ordered In0.5Ga0.5Se0.5Te0.5 (Cm), -1.5% biaxial strain in the (100) plane by DFT-PBEsol => cell volume per atom 24.2 Å^3/atom